We ran r2SCAN+SOC on N_i^{×} in AlIrO4 (I41md) (48-atom supercell, referenced to the pure elements) (remark: doubtful: it includes the strain energy of another functional's geometry) and found that its formation energy is 5.07 eV.
When a (11-20) film of La6Co2Pd (about 14 Å thick ({10-10} on the underlying hexagonal axes), with Y for the outermost La) is calculated with HSE, the calculated band gap is 0.00 eV.
We ran GGA-PBEsol on V_Se^{×} (next to 1 Cd and 3 Hg) in HgCdSSe (Cm) (32-atom supercell, referenced to the pure elements) and found that its formation energy is 1.69 eV.
When PbSnLa4Ge4 (P4/m) is calculated with revTPSS (remark: doubtful: it includes the strain energy of another functional's geometry), the formation energy is -0.87 eV/atom.
We ran PET-MAD-S 1.6 (machine-learned potential) on HfCu2Se2S (P21/m) and found that its transverse speed of sound in a polycrystal is 1.969 km/s and its elastic Debye temperature is 239.8 K.
When Zn3Mg2S4O (C2) is calculated with r2SCAN+D3(BJ)-ATM, the formation energy is -1.44 eV/atom.
We ran HSE on La_Ti (7-fold site) in Ti5Se4 (I4/m) (6.67% La doping) and found that its density of states within about 0.4 eV of the Fermi level is 0.482 states/eV per atom.
We ran HSE on a neutral In vacancy in Mn2Pd4InSn (R-3m) (32-atom cell) (remark: doubtful) and found that its net spin moment of the cell is 36.81 μB.
We ran r²SCAN on B_Se (3-fold site) in Rh6LaSe8 (R-3) (substituted fraction x = 1/16) and found that its lattice constant a is 9.391 Å, its lattice constant c is 11.69 Å, its mean distance from the doped site to its 3 nearest neighbours is 1.955 Å and its change in volume per atom is -0.918 %.
We ran GGA-PBEsol on MgLiCsS2 (I-4m2) and found that its formation energy is -1.42 eV/atom.
When Pd_Au in Au2Nb (P6/mmm) (substituted fraction x = 1/18) is calculated with r2SCAN+rVV10, the density of states within about 0.4 eV of the Fermi level is 0.309 states/eV per atom.
When Pd2SrSi2 (I4/mmm) is calculated with r2SCAN+SOC, the density of states within about 0.2 eV of the Fermi level is 0.540 states/eV per atom.